Ba2Se3 [P-1], (010) surface, 4.9 Å film by HSE => surface energy 0.46 J/m^2
TaCsSBr4 [C2], (100) slab, t_film = 11.3 Å by HSE => ionization energy 7.33 eV
NiBeMg5O8 [Immm] by HSE12 (remark: doubtful: the cell and its end members may not have kept one structure) => formation energy referenced to the Fm-3m phases of Mg6NiO8 and Be6NiO8 49.53 meV atom⁻¹
AlZr3CN [P-3m1] by optB88-vdW => density of states N(E) averaged over approximately E_F ± 0.4 eV 0.384 states/eV per atom
AlMg2Ca3 [P4/mmm], (110) slab, t_film = 8.1 Å by GGA-PBEsol => density of states N(E) averaged over approximately E_F ± 0.2 eV 0.905 states/eV per atom
SnLaSe [P4/nmm], point defect Sn_La[0], relative to the pure elements, supercell of 24 atoms by PET-MAD-S 1.6 (machine-learned potential) => formation enthalpy 4.62 eV
ordered PbSe0.5Te0.5 [Pmn2_1], (100) slab, t_film = 4.5 Å by r²SCAN => ionization energy 4.93 eV
Mn2RaO3 [C2/m], point defect Fe_Mn, 1/12 substitution by r2SCAN0 => calculated HOMO-LUMO energy gap ΔE_HL 3.177 eV, net spin magnetic moment per cell 1 μ_B, largest single-site spin moment (m_max) 4.318 μ_B
Ga2Ca2Sr [I4/mmm], point defect La_Sr, 1/5 substitution by GGA-PBEsol => energy of substitution 0.00 eV
AlRuMnTi [F-43m] by r2SCAN+rVV10 (remark: doubtful) => density of states N(E) averaged over approximately E_F ± 0.4 eV 0.805 states/eV per atom, near-E_F spin polarization -29.84 %, largest single-site spin moment (m_max) 3.552 μ_B
CuNiScMg [F-43m] by SG4 => density of states N(E) averaged over approximately E_F ± 0.4 eV 0.660 states/eV per atom
Al2Pd [Fm-3m], point defect Sn_Pd, 1/16 substitution by HSE (remark: doubtful) => density of states N(E) averaged over approximately E_F ± 0.4 eV 0.289 states/eV per atom
ZrWO4 [I41/amd], (110) surface, 7.0 Å film by GGA-PBEsol => calculated energy band gap 0.00 eV
lead(IV) sulfide, film, in (010) orientation,, ~10 Å thick, outermost Pb replaced by Sn by GGA-PBEsol => mean distance to the closest neighbouring atom 2.307 angstrom, height difference Δz between the highest and lowest atoms 6.999 angstrom, substituent–host nearest-neighbor distance in the film 2.705 angstrom
FeNbScSi2 [C2/m] by GGA-PBEsol => heat of formation -0.75 eV per atom
ZnCdMgSe3 [P3m1], (11-20) slab, t_film = 6.2 Å by HSE => ionization energy 6.33 eV
InLiFr2Cl6 [Fm-3m], point defect V_Li[0], 40-atom host supercell by GGA-PBEsol (remark: doubtful: the moment doesn't fit the electron count, so bands are partly filled on this k-mesh) => calculated largest energy gap near the Fermi level 3.046 eV, calculated HOMO-LUMO energy gap ΔE_HL 0.000 eV
Co9V2Ti [P4/mmm] by GGA-PBEsol => density of states N(E) averaged over approximately E_F ± 0.4 eV 1.126 states/eV per atom
Al2Ga2ZnMgO8 [Imm2] by HSE (remark: doubtful: it includes the strain energy of another functional's geometry) => formation energy referenced to the Imma phases of MgGaAlO4 and ZnGaAlO4 -1.270 meV atom⁻¹
CdRbSbCl6 [P312] by r²SCAN => heat of formation -1.40 eV per atom
NbTaHf [P3m1] by GGA-PBEsol => lowest zone-center optical phonon frequency (negative if imaginary) 90.56 cm-1
CaCu6Si2 [P4/mmm], neutral Ca-on-Si antisite, 36-atom cell by r²SCAN => density of states N(E) averaged over approximately E_F ± 0.4 eV 0.320 states/eV per atom
YB2C [Pbam] by BEEF-vdW => density of states N(E) averaged over approximately E_F ± 0.4 eV 0.208 states/eV per atom
Ni3Sr2 [Immm], (100) slab, t_film = 4.2 Å by HSE => calculated energy band gap 0.00 eV